## gas-phase ligand exchange Pt(MeCp)(CH3)3 + AlH3 → PtH(CH3)3 + AlH2(MeCp)
ωB97X-D3(BJ) results
remark: a species has a lower, rearranged form
newly formed Pt–H bond distance in product 1: 1.64 Å
Mayer's bond order for the new platinum-hydrogen bond in the first-listed product: 0.82
net atomic charge of Pt in the first product by Hirshfeld partitioning: 0.46 e

## 2H-WS2 [P63/mmc], Zn on W's site
r2SCAN+rVV10 results
Bader charge of the Zn atom in charge state 0: 0.96 e
Bader charge of the Zn atom in charge state -1: 0.98 e
Bader charge of the Zn atom in charge state -2: 0.99 e